Simulation summary

DFT (r2SCAN) predicts that a (110) slab of FeLiCs2Cl6 (thickness of about 14 Å, with substitution of the outermost Cl by I) has a vacuum work function of 5.42 eV. DFT (PBEsol) gives PtIrBaS5O [No. 1] a volume per atom of 21.7 Å^3/atom. DFT (r2SCAN) gives GaInPSb [No. 24] an a of 5.989 Å, a lattice constant b of 6.009 Å and a lattice parameter c of 12.01 Å. DFT (PBEsol) predicts that Sn4TiHf7 [No. 12] has a mean density of states in a window of roughly ±0.4 eV centred on E_F of 0.695 states/eV per atom and an E_mix (ref. Ti2Sn and Hf2Sn, both P63/mmc) of 23.25 meV atom⁻¹. DFT (PBEsol) predicts that MoScO2 [No. 166] has a Debye temperature (elastic) of 554.2 K. hybrid DFT (HSE06) gives the point defect F_O (site 2 of 2) in AuLa2LiO2Te2 [No. 115] (sublattice concentration 1/8) (remark: doubtful: it includes the strain energy of another functional's geometry) a substitutional energy of 0.88 eV. DFT-LDA predicts that the point defect W_Pd (site 2 of 2) in D022 InPd3 (sublattice concentration 1/24) has a mean density of states in a window of roughly ±0.4 eV centred on E_F of 0.548 states/eV per atom. DFT (PBEsol) predicts that a neutral S vacancy (next to 2 Cd and 4 Mg) in Mg2Cd2S3Se [Cmmm] (32-atom cell) has a mean density of states in a window of roughly ±0.4 eV centred on E_F of 0.052 states/eV per atom. vdW-DF-cx predicts that the point defect Ag_Cu in CuCo2Nb [No. 225] (sublattice concentration 1/8) has a mean density of states in a window of roughly ±0.4 eV centred on E_F of 0.623 states/eV per atom. hybrid DFT (HSE06) predicts that Cd3SSeTe [No. 186] has a calculated energy gap of 0.92 eV. DFT (r2SCAN) predicts that NiRhLaSi2 (100) [No. 119] (film thickness 6.1 Å) has a mean density of states in a window of roughly ±0.2 eV centred on E_F of 0.616 states/eV per atom. DFT (r2SCAN) gives YB2C2 [I4/mcm] a mean density of states in a window of roughly ±0.4 eV centred on E_F of 0.168 states/eV per atom.